Simulation summary

When a foreign Cu atom on the (111) crystal face of cubic Co (space group Fm-3m) ((332) vicinal, no reconstruction, step B (close-packed, triangular microfacet), 11.3 Å terraces, 1 Cu/7.3 Å of step) is calculated with DFT-PBEsol (remark: the same calculation in r2SCAN+rVV10 missed its lab check), the binding energy to the step (from its best terrace site to its best step site, positive if it gathers at steps) is 0.24 eV, the change in the step energy per length (on moving the Cu from the terrace to the step) is -33 meV/Å, the log10 of the ratio of its best step site's occupancy to its best terrace site's (dilute Boltzmann estimate at 25 °C) is 4.1, the log10 of the ratio of its best step site's occupancy to its best terrace site's (dilute Boltzmann estimate at 200 °C) is 2.6 and the log10 of the ratio of its best step site's occupancy to its best terrace site's (dilute Boltzmann estimate at 400 °C) is 1.8.